Task: estimate the rVV10 result for C3 W2 (#194).
Answer: density ρ 13.47 g/cm^3, avg. NN distance r$_{NN}$ 2.108 Å, lattice parameter along the a axis 2.987 Å, lattice constant c 12.89 Å and mean first-shell distance at the C site 2.126 Å

Task: estimate the r²SCAN+D3(BJ) result for As1 Ca1 Cl1 Mg1 (#166).
Answer: density ρ 2.997 g/cm^3, avg. NN distance r$_{NN}$ 2.691 Å, lattice parameter along the a axis 4.292 Å, lattice constant c 36.41 Å and avg. NN distance at the Mg site (4 neighbors) 2.638 Å

Q: What does r²SCAN give for Ag2 Ba3 Mg1 (#123)?
A: The density ρ is 4.937 g/cm^3, the avg. NN distance r$_{NN}$ is 3.570 Å, the lattice parameter along the a axis is 4.097 Å, the lattice constant c is 13.07 Å and the mean first-shell distance at the Ba site is 3.764 Å.

Q: What does r²SCAN give for Al4 Nb1 Ti3 (#5)?
A: The density ρ is 4.376 g/cm^3, the avg. NN distance r$_{NN}$ is 2.708 Å, the lattice parameter along the a axis is 9.445 Å, the lattice constant b is 5.065 Å, the lattice constant c is 5.680 Å and the cell angle beta (conventional cell) is 105.8 °.

Task: estimate the r²SCAN result for Pb2ZnSnSe4 (P2/m).
Answer: density ρ 7.275 g/cm^3, avg. NN distance r$_{NN}$ 2.881 Å, lattice parameter along the a axis 7.227 Å, lattice constant b 4.179 Å, lattice constant c 7.314 Å and cell angle beta (conventional cell) 109.2 °

Task: estimate the r²SCAN result for Ga1 In1 S1 Se2 Te1 Zn1 (#1).
Answer: density ρ 4.997 g/cm^3, avg. NN distance r$_{NN}$ 2.418 Å, lattice parameter along the a axis 5.803 Å, lattice constant b 5.851 Å, lattice constant c 6.793 Å and avg. distance from Se to its 3 NNs 2.505 Å

Q: What does r²SCAN+D3(BJ) give for F4 Li1 Rh1 (#65)?
A: The density ρ is 4.696 g/cm^3, the avg. NN distance r$_{NN}$ is 1.975 Å, the lattice parameter along the a axis is 6.428 Å, the lattice constant b is 6.704 Å, the lattice constant c is 3.049 Å and the avg. NN distance at the Li site (6 neighbors) is 2.004 Å.

Task: estimate the r²SCAN result for Rh1 Ti1 (#10).
Answer: density ρ 8.506 g/cm^3, avg. NN distance r$_{NN}$ 2.612 Å, lattice parameter along the a axis 4.481 Å, lattice constant b 2.953 Å, lattice constant c 6.865 Å and cell angle beta (conventional cell) 103.5 °
In experiments on Rh1 Ti1 (phase not stated), the density is 8.31 g/cm³.

Q: What does HSE06 give for Ge1 Li2 Mo1 N4 (#82)?
A: The density ρ is 4.198 g/cm^3, the avg. NN distance r$_{NN}$ is 1.912 Å, the lattice parameter along the a axis is 4.687 Å, the lattice constant c is 8.589 Å and the avg. NN distance at the Li site (4 neighbors) is 2.123 Å.

Q: What does GGA-PBEsol give for Lu1 Mg2 Sr1 (#123)?
A: The density ρ is 4.372 g/cm^3, the avg. NN distance r$_{NN}$ is 3.300 Å, the lattice parameter along the a axis is 3.857 Å, the lattice constant c is 7.944 Å and the avg. NN distance at the Lu site (8 neighbors) is 3.218 Å.

Task: estimate the r²SCAN result for CaTi2Ir2 (I4/mmm).
Answer: density ρ 8.913 g/cm^3, avg. NN distance r$_{NN}$ 2.685 Å, lattice parameter along the a axis 4.232 Å, lattice constant c 10.82 Å and avg. NN distance at the Ti site (4 neighbors) 2.541 Å

Q: What does r²SCAN give for Hg2 Li1 Se2 Te2 Tl1 (#5)?
A: The density ρ is 6.762 g/cm^3, the avg. NN distance r$_{NN}$ is 2.653 Å, the lattice parameter along the a axis is 14.05 Å, the lattice constant b is 6.311 Å, the lattice constant c is 6.324 Å and the cell angle beta (conventional cell) is 116.0 °.

Q: What does r²SCAN give for CdP$_2$O$_6$ (cadmium metaphosphate) (#162)?
A: The density ρ is 5.130 g/cm^3, the avg. NN distance r$_{NN}$ is 1.769 Å, the lattice parameter along the a axis is 4.529 Å, the lattice constant c is 4.928 Å and the avg. NN distance at the Cd site (6 neighbors) is 2.296 Å.
When CdP2O6 (orthorhombic, P212121) is measured, the density is 3.88 g/cm³ (X-ray diffraction).

Task: estimate the r²SCAN result for Nb1 Sb1 Zr2 (#40).
Answer: density ρ 7.928 g/cm^3, avg. NN distance r$_{NN}$ 2.812 Å, lattice parameter along the a axis 5.493 Å, lattice constant b 7.878 Å, lattice constant c 7.688 Å and avg. NN distance at the Zr site (14 neighbors) 3.201 Å

Task: estimate the r²SCAN+rVV10 result for Mo1 Sn1 Te4 (#59).
Answer: density ρ 6.920 g/cm^3, avg. NN distance r$_{NN}$ 2.779 Å, lattice parameter along the a axis 3.704 Å, lattice constant b 13.11 Å, lattice constant c 7.165 Å and avg. NN distance at the Sn site (6 neighbors) 3.034 Å

Q: What does r²SCAN give for Cd1 Te6 Zn5 (#25)?
A: The density ρ is 5.632 g/cm^3, the avg. NN distance r$_{NN}$ is 2.662 Å, the lattice parameter along the a axis is 4.372 Å, the lattice constant b is 13.15 Å, the lattice constant c is 6.181 Å and the avg. NN distance at the Te site (4 neighbors) is 2.681 Å.